Simulation summary

formula	system	functional	remark	result
amorphous InGaZnO4	O atom (bonded to 1 In, 1 Ga and 1 Zn; 3.28 Å from the defect) at an O vacancy (charge +2; the missing O was bonded to 3 In and 1 Zn; nearest metals In at 2.1 Å, Zn at 2.2 Å, In at 2.4 Å, In at 2.9 Å and Ga at 3.0 Å)	HSE06 on r2SCAN geometries	such values missed their lab check; a learned potential made the glass	quadrupole coupling C_Q of ¹⁷O 5.35 MHz
amorphous In-Zn-O with In:Zn = 1:3	O atom (bonded to 1 In and 3 Zn; 3.04 Å from the defect) at interstitial H (charge -1; as a hydroxyl; nearest metals Zn at 2.2 Å, Zn at 2.4 Å, Zn at 2.4 Å, Zn at 2.4 Å and Zn at 2.4 Å)	LAK on r2SCAN geometries	such values missed their lab check; a learned potential made the glass; it may ionize in a larger cell; metals trap two of the electrons, and in HSE06 such forms are almost never as stable as charge +1	quadrupole coupling C_Q of ¹⁷O 1.46 MHz
amorphous oxide with a metal composition of In:Ga:Zn = 1:1:2	O atom (bonded to 1 In, 1 Ga and 2 Zn; 3.21 Å from the defect) at an O vacancy holding two H (charge 0; as two H on metals; the missing O was bonded to 1 In, 1 Ga and 2 Zn; nearest metals In at 1.9 Å, Zn at 2.4 Å, Zn at 2.4 Å, Ga at 2.7 Å and Zn at 3.4 Å)	r2SCAN	such values missed their lab check; a learned potential made the glass; includes a lasting rearrangement of the glass	quadrupole coupling C_Q of ¹⁷O 3.05 MHz; field-gradient asymmetry η 0.69
amorphous In-Ga-Zn oxide (In:Ga:Zn = 3:1:1)	O atom (bonded to 2 In and 1 Zn at 1.95 to 2.07 Å), defect-free, quenched sample 4	r2SCAN with semicore states	such values missed their lab check; a learned potential made the glass	quadrupole coupling C_Q of ¹⁷O 4.61 MHz
amorphous Ga-Zn-O with Ga:Zn = 1:5	O atom (bonded to 1 Ga and 3 Zn; 3.40 Å from the defect) at an O vacancy holding two H (charge +2; as one H on metal and a hydroxyl; the missing O was bonded to 4 Zn; nearest metals Zn at 2.1 Å, Zn at 2.2 Å, Zn at 2.3 Å, Zn at 2.8 Å and Zn at 3.7 Å)	LAK on r2SCAN geometries	such values missed their lab check; a learned potential made the glass	quadrupole coupling C_Q of ¹⁷O -1.44 MHz
amorphous oxide with a metal composition of In:Ga:Zn = 2:1:1	O atom (neighbours Ga at 1.86 Å (which has 4 O), In at 2.25 Å (4 O), Zn at 2.25 Å (4 O), In at 2.29 Å (6 O); 2.45 Å from the defect) at an O vacancy (charge 0; the missing O was bonded to 1 In, 1 Ga and 1 Zn; nearest metals Ga at 1.5 Å, In at 1.7 Å, Zn at 2.0 Å, Ga at 3.1 Å and Zn at 3.5 Å)	LAK on r2SCAN geometries	such values missed their lab check; a learned potential made the glass	quadrupole coupling C_Q of ¹⁷O -2.45 MHz; field-gradient asymmetry η 0.71
amorphous In-Ga-Zn oxide (In:Ga:Zn = 2:1:2)	O atom (bonded to 1 In, 1 Ga and 1 Zn at 1.85 to 2.19 Å), defect-free, quenched sample 3	r2SCAN	such values missed their lab check; a learned potential made the glass	quadrupole coupling C_Q of ¹⁷O 4.29 MHz; field-gradient asymmetry η 0.12
amorphous oxide with a metal composition of In:Ga:Zn = 4:1:1	O atom (bonded to 3 In; 3.46 Å from the defect) at an O vacancy holding two H (charge 0; as two H on metals; the missing O was bonded to 4 In; nearest metals In at 2.2 Å, In at 2.2 Å, In at 2.2 Å, In at 2.3 Å and In at 3.7 Å)	HSE06 on r2SCAN geometries	such values missed their lab check; a learned potential made the glass; includes a lasting rearrangement of the glass	quadrupole coupling C_Q of ¹⁷O 4.99 MHz
amorphous Ga2O3	O atom (bonded to 3 Ga; 2.67 Å from the defect) (the lower in coupling of 2 such) at an O vacancy holding two H (charge 0; as two H on metals; the missing O was bonded to 3 Ga; nearest metals Ga at 1.8 Å, Ga at 1.8 Å, Ga at 2.5 Å, Ga at 3.1 Å and Ga at 3.5 Å)	LAK on r2SCAN geometries	such values missed their lab check; a learned potential made the glass	quadrupole coupling C_Q of ¹⁷O -5.87 MHz
amorphous oxide with a metal composition of In:Ga:Zn = 1:3:2	O atom (neighbours Ga at 1.87 Å (which has 3 O), Ga at 2.00 Å (5 O), Ga at 2.01 Å (5 O), In at 2.42 Å (6 O); 2.38 Å from the defect) at an O vacancy holding one H (charge +1; as H on metal; the missing O was bonded to 3 Ga; nearest metals Ga at 1.7 Å, Ga at 2.0 Å, Ga at 2.2 Å, Ga at 3.5 Å and Ga at 3.5 Å)	r2SCAN	such values missed their lab check; a learned potential made the glass	quadrupole coupling C_Q of ¹⁷O 3.53 MHz; field-gradient asymmetry η 0.83
amorphous-phase In$_{2}$O$_{3}$	O atom (bonded to 4 In at 2.12 to 2.22 Å), defect-free, melt-quenched sample 2	r2SCAN	such values missed their lab check; a learned potential made the glass	quadrupole coupling C_Q of ¹⁷O -2.11 MHz; field-gradient asymmetry η 0.34
amorphous In-Zn-O with In:Zn = 5:1	O atom (bonded to 3 In and 1 Zn; 2.71 Å from the defect) at an O vacancy holding one H (charge -1; as H on metal; the missing O was bonded to 3 In; nearest metals In at 1.9 Å, In at 2.0 Å, In at 2.4 Å, In at 2.7 Å and Zn at 4.0 Å)	LAK on r2SCAN geometries	such values missed their lab check; a learned potential made the glass; the structure isn't a minimum in HSE06; it may ionize in a larger cell; metals trap two of the electrons, and in HSE06 such forms are almost never as stable as charge +1	quadrupole coupling C_Q of ¹⁷O 3.63 MHz
amorphous In-Ga-O with In:Ga = 1:5	O atom (bonded to 3 Ga at 1.84 to 2.10 Å), defect-free, melt-quenched sample 2	HSE06 on r2SCAN geometries	such values missed their lab check; a learned potential made the glass	quadrupole coupling C_Q of ¹⁷O 4.23 MHz
amorphous In-Ga-O with In:Ga = 1:2	O atom (bonded to 3 Ga; 3.90 Å from the defect) at interstitial H (charge +1; as a hydroxyl; nearest metals Ga at 2.5 Å, Ga at 2.5 Å, Ga at 2.7 Å, Ga at 3.3 Å and Ga at 3.5 Å)	HSE06 on r2SCAN geometries	such values missed their lab check; a learned potential made the glass	quadrupole coupling C_Q of ¹⁷O 4.94 MHz
amorphous oxide with a metal composition of In:Ga:Zn = 1:1:4	O atom (bonded to 1 In and 2 Zn; 2.06 Å from the defect) at an O vacancy holding two H (charge +2; as one H on metal and a hydroxyl; the missing O was bonded to 1 Ga and 2 Zn; nearest metals Ga at 1.8 Å, Zn at 1.9 Å, Zn at 2.9 Å, Ga at 3.3 Å and Zn at 3.4 Å)	LAK on r2SCAN geometries	such values missed their lab check; a learned potential made the glass	quadrupole coupling C_Q of ¹⁷O -3.15 MHz
amorphous In-Ga-Zn oxide (In:Ga:Zn = 3:1:2)	O atom (bonded to 3 In and 1 Zn; 3.80 Å from the defect) at interstitial H (charge -1; as H on metal; nearest metals Zn at 1.8 Å, In at 1.9 Å, In at 2.8 Å, Zn at 3.1 Å and Ga at 3.3 Å)	LAK on r2SCAN geometries	such values missed their lab check; a learned potential made the glass; usually not the lowest form at this charge; the sign means little, as η is near 1	quadrupole coupling C_Q of ¹⁷O 1.05 MHz
amorphous In-Zn oxide (In:Zn = 1:1)	O atom (bonded to 4 In at 2.14 to 2.24 Å), defect-free, quenched sample 2	r2SCAN	such values missed their lab check; a learned potential made the glass	quadrupole coupling C_Q of ¹⁷O -2.08 MHz; field-gradient asymmetry η 0.81
amorphous Ga-Zn-O with Ga:Zn = 2:1	O atom (bonded to 1 Ga and 3 Zn; 3.64 Å from the defect) at an O vacancy (charge +2; the missing O was bonded to 2 Ga and 2 Zn; nearest metals Ga at 1.8 Å, Zn at 2.3 Å, Zn at 2.6 Å, Ga at 2.6 Å and Zn at 3.0 Å)	HSE06 on r2SCAN geometries	such values missed their lab check; a learned potential made the glass; includes a lasting rearrangement of the glass	quadrupole coupling C_Q of ¹⁷O 4.35 MHz
amorphous oxide with a metal composition of In:Ga:Zn = 1:4:1	O atom (bonded to 3 Ga; 3.88 Å from the defect) at an O vacancy (charge +2; the missing O was bonded to 1 In and 2 Ga; nearest metals Ga at 2.4 Å, In at 2.5 Å, Ga at 2.9 Å, Ga at 2.9 Å and Ga at 3.3 Å)	HSE06 on r2SCAN geometries	such values missed their lab check; a learned potential made the glass	quadrupole coupling C_Q of ¹⁷O 5.28 MHz
amorphous In-Zn oxide (In:Zn = 2:1)	O atom (neighbours Zn at 1.98 Å (which has 3 O), Zn at 2.09 Å (5 O), In at 2.20 Å (6 O), In at 2.23 Å (5 O); 2.45 Å from the defect) at an O vacancy (charge 0; the missing O was bonded to 3 In and 1 Zn; nearest metals In at 1.7 Å, Zn at 1.8 Å, In at 2.2 Å, In at 3.0 Å and In at 3.3 Å)	HSE06 on r2SCAN geometries	such values missed their lab check; a learned potential made the glass; it may ionize in a larger cell; the sign means little, as η is near 1	quadrupole coupling C_Q of ¹⁷O 3.61 MHz; field-gradient asymmetry η 0.93
amorphous In-Ga-O with In:Ga = 3:1	O atom (bonded to 2 In and 1 Ga; 3.21 Å from the defect) at an O vacancy (charge +2; the missing O was bonded to 2 In and 1 Ga; nearest metals In at 2.1 Å, Ga at 2.4 Å, In at 2.8 Å, In at 3.1 Å and In at 3.5 Å)	LAK on r2SCAN geometries	such values missed their lab check; a learned potential made the glass; includes a lasting rearrangement of the glass	quadrupole coupling C_Q of ¹⁷O 5.17 MHz
amorphous oxide with a metal composition of In:Ga:Zn = 1:2:1	O atom (bonded to 3 Ga; 3.01 Å from the defect) at interstitial H (charge -1; as H on metal; nearest metals Ga at 1.5 Å, Ga at 2.7 Å, In at 2.8 Å, Ga at 3.0 Å and Ga at 3.0 Å)	LAK on r2SCAN geometries	such values missed their lab check; a learned potential made the glass; usually not the lowest form at this charge; includes a lasting rearrangement of the glass	quadrupole coupling C_Q of ¹⁷O 5.56 MHz
amorphous Ga-Zn-O with Ga:Zn = 5:1	O atom (bonded to 3 Ga; 3.06 Å from the defect) at interstitial H (charge -1; as H on metal; nearest metals Ga at 1.6 Å, Ga at 2.4 Å, Ga at 2.9 Å, Ga at 3.0 Å and Zn at 3.1 Å)	HSE06 on r2SCAN geometries	such values missed their lab check; a learned potential made the glass; usually not the lowest form at this charge	quadrupole coupling C_Q of ¹⁷O 3.07 MHz
amorphous oxide with a metal composition of In:Ga:Zn = 2:3:1	O atom (bonded to 3 In; 3.03 Å from the defect) at an O vacancy holding two H (charge 0; as two H on metals; the missing O was bonded to 2 In, 1 Ga and 1 Zn; nearest metals In at 1.8 Å, Ga at 2.1 Å, Zn at 2.4 Å, In at 2.4 Å and In at 3.4 Å)	LAK on r2SCAN geometries	such values missed their lab check; a learned potential made the glass	quadrupole coupling C_Q of ¹⁷O 5.20 MHz